Calculated properties

| crystal | space group | case | theory | remark | result |
|---|---|---|---|---|---|
| an interstitial O2 molecule in amorphous InGaZnO4 | - | charge -2, as a peroxide ion, with O bonded to In at 2.14 Å, and O bonded to Ga at 1.93 Å, In at 2.17 Å | r2SCAN meta-GGA | a learned potential made the glass | O–O bond distance 1.500 Å; highest harmonic vibrational frequency of the defect atoms (host fixed) 847 cm⁻¹; mean Bader charge on those oxygen atoms -0.69 e |
| splitting of surface-bound MoO(OH)N into surface-bound MoO2N and one hydrogen adatom on the (001) face of beta-Mo2N terminated by molybdenum and nitrogen | - | - | harmonic transition-state theory on RPBE//rev-vdW-DF2 | - | base-10 logarithm of the forward reaction rate constant in s⁻¹ at 200 °C -0.9; base-10 logarithm of the forward reaction rate constant in s⁻¹ at 300 °C 1.3; base-10 logarithm of the forward reaction rate constant in s⁻¹ at 400 °C 2.9; log10 of the reverse rate constant in s⁻¹ at 300 °C, per site at unit coverages -0.6 |
| an extra Cu atom in amorphous La2O3 | - | charge +1, Fermi level at mid-gap, mean over cells' lowest sites | r2SCAN+rVV10 on r2SCAN geometries | not checked against measurements; a learned potential made the glass; the glass settled further in some cells | incorporation energy with respect to bulk Cu 0.02 eV; solution energy relative to a free Cu atom -4.11 eV |
| As in place of one Co atom 3.0 Å below the Co/Si-terminated CoSi(100) surface | - | - | RPBE on rescaled rev-vdW-DF2 geometries | the same calculation in rev-vdW-DF2 missed its lab check on pure metals; the clean slab may be magnetic; metastable, as a structure with a displaced host atom lies over 1 eV lower | reaction energy for substituting As for Co, consuming AsH3(g) and releasing 3/2 H2(g) and ferromagnetic Co(s) 3.18 eV |
| amorphous oxide with a metal composition of In:Ga:Zn = 1:3:2 | - | metal with a share of the trapped electrons at interstitial H (charge -1; with two electrons trapped on metals) | r2SCAN ΔSCF | not checked against measurements; a learned potential made the glass; some sites may ionize in a larger cell; some sites include a lasting rearrangement of the glass; most sites are probably less stable than at charge +1 | In 3d ΔBE spread (1σ over the 14 selected sites that are In) 0.24 eV |
| one Ni atom on unsupported monolayer 1H-MoS2 with a 21.8° tilt boundary of pentagon-heptagon pairs, S-S bonded | - | at the preferred binding site | r2SCAN+rVV10 | the spin state depends on the k-mesh | μ_Ni (Hirshfeld) 0.00 μ_B; total magnetization 2 μ_B |
| InTe | Fm-3m | - | r2SCAN + Boltzmann transport with electron-phonon scattering | this method missed its lab check; without dispersion, so weakly bound layers or chains may lie too far apart; the phonons aren't converged | phonon-limited electrical resistivity at 295 K 24.6 μΩ·cm; electron mean free path λ at 295 K, from the ρλ product and the phonon-limited resistivity 4.94 nm |
| clean Si(001)-2x1, Sb top layer | - | neutral Sn atom on Si's site, A = 2.36 nm² per surface cell | RPBE//r2SCAN+rVV10 | r2SCAN+rVV10 missed its lab check | segregation energy from the ninth to the second atomic layer, negative if favourable -0.35 eV; segregation energy from the ninth to the third atomic layer (between the dimer rows), negative if favourable -0.28 eV; E(layer 4, between dimer rows) − E(layer 9) -0.20 eV; energy change on moving the atom from the ninth to the fourth layer, beneath a dimer row 0.13 eV; segregation energy from layer 9 to layer 6, negative if favorable -0.01 eV |
| amorphous oxide with a metal composition of In:Ga:Zn = 1:3:6 | - | O atom (bonded to 2 Ga and 2 Zn; 2.79 Å from the defect) at interstitial H (charge -1; as H on metal; nearest metals Zn at 1.6 Å, Ga at 2.4 Å, Zn at 2.8 Å, Zn at 2.9 Å and Zn at 3.0 Å) | r2SCAN meta-GGA | not checked against measurements; a learned potential made the glass; usually not the lowest form at this charge; without the cell's charged background, about 0.2 eV higher per unit of positive charge; with the core hole its sign may differ | O 1s BE shift (initial state only) vs. mean O BE of the defect-free film 0.50 eV; ΔEB(O 1s, initial state) with respect to the same site in the defect-free cell 0.02 eV |
| one added water molecule (whole or as two hydroxyls) in amorphous Ga-Zn oxide (Ga:Zn = 2:1) | - | at a site beside a void where it rests at charge 0 as two hydroxyls, with O bonded to Zn at 2.03 Å, Zn at 2.10 Å, Zn at 2.11 Å, and O bonded to Ga at 1.88 Å, Zn at 2.09 Å, Fermi level at the conduction band minimum, against water vapour | HSE06 hybrid DFT | a learned potential made the glass; not checked against measurements, and a related check on crystals missed; without dispersion; one site in one model | formation energy at charge 0 -0.58 eV |
| amorphous In-Ga-Zn oxide (In:Ga:Zn = 4:2:3) | - | O atom (neighbours In at 2.09 Å (which has 5 O), In at 2.12 Å (5 O), In at 2.20 Å (6 O); H at 2.30 Å; 2.3 Å from the defect) at interstitial H (charge -1; as H on metal; nearest metals Zn at 1.6 Å, In at 1.9 Å, In at 2.4 Å, In at 3.1 Å and In at 3.2 Å) | HSE06 on r2SCAN geometries | such values missed their lab check; a learned potential made the glass; usually not the lowest form at this charge; includes a lasting rearrangement of the glass | C_Q(¹⁷O) 5.55 MHz; asymmetry parameter η of the electric field gradient tensor 0.39 |
| platinum cadmium arsenide Pt5CdAs | P4/mmm | geometry optimized at the r²SCAN level | r2SCAN meta-GGA | - | ballistic conductance per unit area across the (001) plane 0.457 ×10¹⁵ S/m²; ballistic conductance per unit area across the (100) plane 0.476 ×10¹⁵ S/m²; ballistic conductance per unit area across the (110) plane 0.479 ×10¹⁵ S/m²; ballistic conductance per unit area across the (101) plane 0.490 ×10¹⁵ S/m²; ballistic conductance per unit area across the (111) plane 0.488 ×10¹⁵ S/m² |
| a-SiO2 with a surface OH coverage of 4.1 per nm² | - | bis(tert-butylimido)bis(dimethylamido)molybdenum adsorbed on a full inhibitor layer of bis(dimethylamino)dimethylsilane (bound by SiMe2(NMe2)2 + H* → SiC4H12N* + C2H7N; 2.1 per nm²), supercell area 1.45 nm², p_gas = 10 Pa | transition-state theory on HSE06-D3(BJ)//r2SCAN+rVV10 | not checked against measurements; one patch of a glass that a learned potential made; the slab has a lower form; with estimated vibrations | common logarithm of the fraction of sites occupied by the intact molecule at equilibrium at 250 °C, disregarding reactions -8.3 |
| polar orthorhombic (Pca21) HfO2 with Gd on 3.12% of the cation sites, Sc on 3.12% of the cation sites and compensating vacancies on 1.56% of the O sites | - | stress-free, one quasi-random Hf30GdScO63 cell | r2SCAN meta-GGA | not checked against measurements | Hill average of the bulk modulus, KH 215 GPa; Hill average of the shear modulus, μH 109 GPa |
| lead selenide PbSe | Fm-3m | anion-plane coherent twin interface on (111) | PBEsol on r2SCAN geometries | not checked against measurements | fault energy per unit area 110 mJ/m² |
| a-HfO2 with a surface OH coverage of 6.7 per nm² | - | reaction Hf(NMe2)4 → HfC8H24N4(H)* (in which the surface's O-H bond parts, with what it took from the surface in brackets; Hf(NMe2)4 = tetrakis(dimethylamido)hafnium) at a full inhibitor layer of (diethylamino)trimethylsilane (bound by SiMe3(NEt2) + H* → SiC3H9* + C4H11N; 2.5 per nm²), less one molecule per cell,, A = 1.19 nm² per cell | r2SCAN+rVV10 | not checked against measurements; a product has no bond to the surface, and might desorb; one patch of a glass that a learned potential made | ΔE_rxn (separated reactants → adsorbed products) -0.89 eV |